[MACE-MPA-0 (machine-learned potential)] hexagonal As1 Ba2 Cl2 Cs1 (space group P-6m2): c44 = 10.56 GPa
[PBE+D3(BJ)] trigonal S5 Se1 Sn2 Ti1 (space group P3m1): c44 = 12.30 GPa
[GGA-PBEsol] CsCl-type HfRu: c44 = 84.16 GPa, ν_VRH = 0.291, speed of sound (longitudinal, polycrystalline) = 4.997 km s⁻¹, speed of sound (shear waves, polycrystal) = 2.714 km s⁻¹, θD^el = 354.0 K
[PET-OMAD-S (machine-learned potential)] trigonal NbWC (niobium tungsten carbide) (space group P3m1): c44 = 73.43 GPa, ν_VRH = 0.328, speed of sound (longitudinal, polycrystalline) = 5.559 km s⁻¹, speed of sound (shear waves, polycrystal) = 2.812 km s⁻¹, θD^el = 399.1 K
[SevenNet-l3i5 (machine-learned potential)] trigonal MgCd2Hg3Se6 (magnesium cadmium mercury selenide) (space group P3m1): c44 = 11.64 GPa, ν_VRH = 0.359, speed of sound (longitudinal, polycrystalline) = 3.167 km s⁻¹, speed of sound (shear waves, polycrystal) = 1.486 km s⁻¹, θD^el = 160.4 K
[GGA-PBEsol] tetragonal YSc2N3 (yttrium scandium nitride) (space group I4/mmm): c44 = 145.8 GPa, ν_VRH = 0.197, speed of sound (longitudinal, polycrystalline) = 8.800 km s⁻¹, speed of sound (shear waves, polycrystal) = 5.408 km s⁻¹, θD^el = 769.3 K
[GGA-PBE] B2 CdAg, in the unit cell of MgAg: c44 = 55.97 GPa, ν_VRH = 0.393
[MACE-MPA-0 (machine-learned potential)] tetragonal Ru2PtNiAl4 intermetallic (space group P4/mmm): c44 = 96.54 GPa